When a Mo$_{\mathrm{Pt}}$ center in Al3 Pt2 (space group P$\bar{3}$m1) (site fraction 1/18) is calculated with hybrid DFT (HSE06), the mean density of states in a window of roughly ±0.4 eV centred on E$_F$ is 0.232 states/eV per atom.

We ran DFT (PBEsol) on Al4 Co1 Cu1 (space group P3m1) and found that its mean density of states in a window of roughly ±0.4 eV centred on E$_F$ is 0.477 states/eV per atom, its spin polarization around the Fermi energy is -16.88 % and its largest local spin magnetic moment μ$_{spin}$ is 0.643 Bohr magnetons.

When an Os$_{\mathrm{Fe}}$ center in Fe1 Ni1 Zn2 (space group P4mm) (site fraction 1/8) is calculated with r2SCAN+rVV10, the mean density of states in a window of roughly ±0.4 eV centred on E$_F$ is 0.450 states/eV per atom, the spin polarization around the Fermi energy is -21.41 %, the total spin magnetic moment of the cell is 23.66 Bohr magnetons and the largest local spin magnetic moment μ$_{spin}$ is 2.952 Bohr magnetons.

We ran DFT (PBEsol) on a Mo$_{\mathrm{Ti}}$ center in Ir3 Ti1 (space group P6$_3$/mmc) (site fraction 1/6) and found that its mean density of states in a window of roughly ±0.4 eV centred on E$_F$ is 0.738 states/eV per atom.

When a Pb$_{\mathrm{In}}$ center in In1 La7 (space group Fm$\bar{3}$m) (site fraction 1/4) is calculated with DFT (r2SCAN), the mean density of states in a window of roughly ±0.4 eV centred on E$_F$ is 1.398 states/eV per atom.

When a neutral Ga-on-Si antisite in Ba2Ga3Si (space group Fmmm) (24-atom cell) is calculated with DFT (PBEsol), the mean density of states in a window of roughly ±0.4 eV centred on E$_F$ is 0.561 states/eV per atom.

When an In$_{\mathrm{Nb}}^{0}$ center in In1 Mn4 Nb1 (space group F$\bar{4}$3m) (simulation box of 24 atoms) is calculated with hybrid DFT (HSE06), the mean density of states in a window of roughly ±0.4 eV centred on E$_F$ is 0.269 states/eV per atom, the spin polarization around the Fermi energy is -35.34 %, the total spin magnetic moment of the cell is 58.33 Bohr magnetons and the largest local spin magnetic moment μ$_{spin}$ is 4.079 Bohr magnetons.

When a La$_{\mathrm{i}}^{0}$ center in La2 Sc1 Te6 Y3 (space group P$\bar{1}$) (simulation box of 36 atoms) is calculated with MS-PBEl, the mean density of states in a window of roughly ±0.4 eV centred on E$_F$ is 0.668 states/eV per atom.